{"compound": "MoW₂Nb₂", "space_group": "Fmm2, No. 42", "method": "PET-OMAD-S (machine-learned potential)", "remark": "without LO-TO splitting", "maximum zone-center phonon frequency (no LO-TO splitting) [cm-1]": 223}
{"compound": "V3Cr4", "space_group": "R3m", "method": "GGA-PBEsol", "remark": "without LO-TO splitting", "maximum zone-center phonon frequency (no LO-TO splitting) [cm-1]": 330}
{"compound": "InK₄Br₅", "space_group": "I4/m, No. 87", "method": "MACE-MPA-0 (machine-learned potential)", "remark": "without LO-TO splitting", "maximum zone-center phonon frequency (no LO-TO splitting) [cm-1]": 109}
{"compound": "GaLa₃O", "space_group": "P4/mmm, No. 123", "method": "GGA-PBEsol", "remark": "without LO-TO splitting", "maximum zone-center phonon frequency (no LO-TO splitting) [cm-1]": 373}
{"compound": "Al₃In₂P₄Sb", "space_group": "R3m, No. 160", "method": "PET-MAD-S 1.6 (machine-learned potential)", "remark": "without LO-TO splitting", "maximum zone-center phonon frequency (no LO-TO splitting) [cm-1]": 441}
{"compound": "InBiSb₂Se₆", "space_group": "Cm, No. 8", "method": "MACE-MPA-0+D3(BJ) (machine-learned potential)", "remark": "without LO-TO splitting", "maximum zone-center phonon frequency (no LO-TO splitting) [cm-1]": 207}
{"compound": "CrMo₃", "space_group": "P4/mmm, No. 123", "method": "PET-OMat-S (machine-learned potential)", "remark": "without LO-TO splitting", "maximum zone-center phonon frequency (no LO-TO splitting) [cm-1]": 268}
{"compound": "Al₈Rh₂Fe", "space_group": "Immm, No. 71", "method": "GGA-PBEsol", "remark": "not the ground state; without LO-TO splitting", "maximum zone-center phonon frequency (no LO-TO splitting) [cm-1]": 394}